Within DFT-PBEsol, Zr3C2N in P6322 is found to have a density of states within about 0.4 eV of the Fermi level of 0.313 states/eV per atom.
Within DFT-PBE, FeB-type TiSi(100) in Pnma, No. 62 (12.9 Å thick layer) is found to have a work function of 2.91 eV.
Within PET-OMat-S (machine-learned potential), orthorhombic ordered Hf₀.₅Zr₀.₂₅Ti₁.₂₅N in Amm2, No. 38 is found to have a formation energy of -1.32 eV per atom.
monoclinic ordered In₀.₈Ga₀.₂As₀.₄Sb₀.₆ in Cm, No. 8 was studied in PBE+D3, where its calculated gap between filled and empty levels equals 0.000 eV.
wurtzite ZnS(101̄0) in P6₃mc, No. 186 (13.3 Å thick layer) was studied in DFT-PBEsol (remark: doubtful: it includes the strain energy of another functional's geometry), where its surface energy equals 0.47 J/m².
Within DFT (LDA), Zr4PtZn in C2/m is found to have a shortest distance between two atoms of 2.838 Å.
Within PET-MAD-S 1.6+D3(BJ) (machine-learned potential), CdZnSb3I in Cc is found to have a formation energy of -0.25 eV per atom.
face-centered cubic Au(111) (9.4 Å thick layer) was studied in PBE+D4, where its surface energy equals 1.24 J/m². Experiment gives Au (Fm-3m) a mean surface energy of 1.39 J/m² (polycrystal).